Computed values

4H-CSi (P6_3mc, no. 186), W_Si, 4H polytype, charge 0, spin 1, on the quasi-cubic site of Si, about C3v symmetry, nucleus: C with 4 Si at 1.88 to 1.89 Å, 4.88 Å from the atom with the most spin, mean of 3 alike by DFT-HSE06 => smallest-magnitude principal component of the carbon-13 HFC tensor 1.67 MHz, ¹³C hyperfine tensor eigenvalue with the second-largest absolute value 1.69 MHz, largest-magnitude principal value of the ¹³C hyperfine tensor 2.75 MHz, core-polarization contribution to the ¹³C isotropic hyperfine coupling constant -0.18 MHz